Computed values

Ge (space group Fd-3m), under a constant hydrostatic tension of 2 GPa, in shear on (111) along [11-2], other stresses relaxed, stress and strain counted from the hydrostatic state
functional: r2SCAN
ΔH_strain at 1.4% shear strain: 0.6 meV/atom
ΔH_strain at 3.5% shear strain: 4.0 meV/atom
ΔH_strain at 7% shear strain: 15.4 meV/atom
ΔH_strain at 10.5% shear strain: 33.3 meV/atom
ΔH_strain at 14% shear strain: 56.7 meV/atom
ΔH_strain at 17.5% shear strain: 84.3 meV/atom

moly disilicide (MoSi2) (space group I4/mmm, No. 139), C11b structure, (110)[1-11] shear superimposed on a constant hydrostatic tensile stress of 2 GPa, other stress components relaxed, stress and strain relative to the hydrostatic state
functional: r2SCAN
ΔH_strain at 1.4% shear strain: 1.6 meV/atom
ΔH_strain at 3.5% shear strain: 9.8 meV/atom
ΔH_strain at 7% shear strain: 38.7 meV/atom
ΔH_strain at 10.5% shear strain: 85.5 meV/atom
ΔH_strain at 14% shear strain: 147.6 meV/atom
ΔH_strain at 17.5% shear strain: 222.0 meV/atom